Calculated properties

With r²SCAN+rVV10 on rev-vdW-DF2 geometries, we obtain for an ordered monolayer of the thiol C11H24S (R-SH → RS* + ½ H2, R = undecyl) on clean Mo(110) (2-molecule cell, 4.09 molecules/nm²) (remark: not checked against measurements) a reaction energy per molecule (from the uncoated surface and the gas, negative if favourable) of -3.52 eV and a work function of the uncoated surface of 4.77 eV.
With r²SCAN+rVV10//rev-vdW-DF2, we obtain for the surface dissociation step PH3* + * → PH2* + H* on Al/Rh-terminated RhAl(110) (remark: not checked against measurements) a reaction energy (each species adsorbed separately) of -0.71 eV.
With r²SCAN+rVV10, we obtain for a regular Si-N bond near the interface of Si3N4 on the polar faces of GaN (1.1 Å into the amorphous Si3N4 from interface 2, the N face, (000-1), of GaN against Si3N4, total charge 0, reaction: Si-N + H2O → Si-OH + H-N) (remark: one path at one site in one model; the bonds that change differ from those named; an end point may not be fully relaxed; may include a change elsewhere in the stack; the path dips below its end; not checked against measurements) a reaction energy (final less initial state) of -0.04 eV.
Calculations on an M-phase (P21/c) Hf0.5Zr0.5O2 (100) film with 12 layers of metal ions and vacuum on both sides (alternating Hf/Zr atomic layers, clean surfaces) with one-shot HSE06 on r²SCAN+rVV10 orbitals and geometries (remark: not checked against measurements; the k-mesh can miss a band edge) yield an electron affinity (from the bulk band edge, mean of both faces) of 3.09 eV.
With RPBE//rev-vdW-DF2, we obtain for adsorbed TiBr2 + adsorbed H → adsorbed TiBr + adsorbed HBr on Al-terminated Al3Ti(110) an activation barrier from the separately adsorbed reactants of 1.78 eV.
Calculations on the gas-phase reaction In(OMe)3 + H2O → In(OH)(OMe)2 + MeOH with ωB97M(2)//PBE0-D3(BJ) (remark: not checked against measurements) yield a reaction enthalpy at 298 K of -4.9 kJ/mol.
With HSE06+rVV10 on r²SCAN+rVV10 geometries, we obtain for one Ti atom on free-standing nanoporous graphene with a pore made by removing one carbon hexagon, its 6 rim atoms replaced by N (remark: the same calculation in r2SCAN+rVV10 missed its lab check) a binding energy (at its deepest site, against the free atom, positive if bound) of 6.35 eV and an energy relative to an adatom on the pristine sheet (at its deepest site) of -5.01 eV.
Calculations on the etch step (*O)SiF3 + H2O(g) → *OH + SiF3(OH)(g) (H2O breaking the last Si-O back bond) on α-cristobalite SiO2(101) with 4.9 single silanols per nm² (1.63 nm² cell) with transition-state theory on r²SCAN+rVV10 (remark: this method missed its lab check on barriers) yield a log10 of the rate of crossing the barrier in s⁻¹ (from the gas at 1 Torr, per free site, 25 °C) of -8.7, a log10 of the rate of crossing the barrier in s⁻¹ (from the gas at 1 Torr, per free site, 250 °C) of -4.5, a log10 of the rate of crossing the barrier in s⁻¹ (from the gas at 1 Torr, per free site, 600 °C) of -2.1, a log10 of the rate constant of crossing the barrier in s⁻¹ (from the adsorbed state, 25 °C) of -6.8, a log10 of the rate constant of crossing the barrier in s⁻¹ (from the adsorbed state, 250 °C) of 1.2 and a log10 of the rate constant of crossing the barrier in s⁻¹ (from the adsorbed state, 600 °C) of 5.4.
Calculations on the reaction N-SiH3* + NH2 → N-SiH2* + NH3 (hydrogen abstraction by a radical; following N-H* + SiH3(NiPr2) → N-SiH3* + HNiPr2; the grafted Si is bonded to one NH of the surface) on β-Si3N4(0001) functionalized with 6.0 NH2 and 6.0 NH per square nanometer (periodic cell with a 1.50 nm² cross section) with transition-state theory on HSE06-D3(BJ)//r²SCAN+rVV10 with a CCSD(T) cluster correction (remark: not checked against measurements) yield a log10 of the rate of crossing the barrier in s⁻¹ (from the gas at 1 Torr, per free site, 100 °C) of 1.8, a log10 of the rate of crossing the barrier in s⁻¹ (from the gas at 1 Torr, per free site, 200 °C) of 2.1, a log10 of the rate of crossing the barrier in s⁻¹ (from the gas at 1 Torr, per free site, 300 °C) of 2.4 and a log10 of the rate of crossing the barrier in s⁻¹ (from the gas at 1 Torr, per free site, 400 °C) of 2.5.
Calculations on a surface Rh atom (bonded to 9 Rh, and to N of the adsorbate; 0.1 Å above the adsorbate-free surface's top heavy atom; one of 2 alike) beside intact adsorbed N2H4 on bare Rh(111) (coverage 1.01 per nm²) with r²SCAN on r²SCAN+rVV10 geometries yield a Bader charge of Rh (ground state) of 0.08 e and a Bader charge of Rh (with the core hole, counting its charge) of -0.04 e.
With optB88-vdW//rev-vdW-DF2, we obtain for the decomposition of adsorbed Mo(HF)(NH)F3 to adsorbed Mo(NH)F3 and HF over the Mo/N-terminated (001) surface of β-Mo2N (remark: this method puts whole depositions too far uphill) a reaction energy (each species adsorbed separately) of -0.09 eV.
Calculations on dissociative ionization of gaseous C2F3Br by electron impact to give CFBr + CF2⁺ + 2 e⁻ (parent molecule: bromotrifluoroethylene) with ωB97M-V//ωB97X-D3(BJ) yield a thermochemical threshold energy at 0 K of 14.90 eV.